PBE0 run on Ag2LuGaSe4 [I-4] finished: calculated electronic band gap = 2.83 eV
LDA run on 2H-YCuO2 [P63/mmc] finished: calculated electronic band gap = 2.66 eV; vs lab value: YCuO2 (phase not stated): optical gap = 3.5 eV
DD-r²SCANH run on I2Cl [P1] finished: calculated electronic band gap = 2.71 eV
PBEsol+DMFT run on RhCu2Ga [P4/mmm], +1% [110] uniaxial strain finished: calculated electronic band gap = 0.00 eV
optB88-vdW run on CsZnTlF4 [I4mm], +1% [001] uniaxial strain finished: calculated electronic band gap = 4.22 eV
HISS run on Cu3Au-type NbIr3 finished: calculated electronic band gap = 0.00 eV
r²SCAN run on Al5P2AsSb2 [R3m] finished: calculated electronic band gap = 0.62 eV
r²SCAN+D3(BJ)-ATM run on TaTiMo2 [Cmmm], constrained to the TaWMo2 lattice finished: calculated electronic band gap = 0.00 eV
HSE06 run on Mg8Cu2AlZn [P422], +0.5% uniaxial strain along [001] finished: calculated electronic band gap = 0.00 eV
rev-vdW-DF2 run on BaSrIr2Ge6 [Amm2] finished: calculated electronic band gap = 0.00 eV
HSE06 run on WOBr3 [C2/m], -2% [100] uniaxial strain finished: calculated electronic band gap = 0.00 eV
HSE06 run on AuCoSe2 [P6_3/mmc], constrained to the AuCoS2 lattice (remark: doubtful) finished: calculated electronic band gap = 0.42 eV